DFT results

Crystal; Symmetry; Method; Compression modulus [GPa]
HfCrN2; P4/mmm, #123; SevenNet-l3i5 (machine-learned potential); 241
TiNbSi4; F222, #22; SevenNet-l3i5 (machine-learned potential); 160
Zr2V2GeSi; P4mm, #99; SevenNet-l3i5 (machine-learned potential); 136
Fe2PtPdNi4; Pmmm, #47; PET-OMat-S (machine-learned potential); 160